iron palladium [R$\bar{3}$m, rhombohedral], -3% (0001) biaxial strain; PBEsol; net spin moment: 1.6 Bohr magnetons per atom [experimental value: unstrained FePd (disordered fcc, Fm-3m): saturation moment per atom = 1.5 μB (298 K, atomically disordered)]
SnCuInAg [Pm, monoclinic], ε_[001] = -3%, uniaxial; PET-OMAD-S (machine-learned potential); strain energy: 1.399 meV/atom; applied uniaxial stress (σ > 0 for tension): -0.704 GPa
lead titanate [R3m, rhombohedral], ε_[0001] = -2%, uniaxial; PBEsol0; calculated band gap: 3.9 eV
Na$_6$AsPO$_8$ [P23, cubic]; PBEsol; calculated lowest direct bandgap: 3.337 eV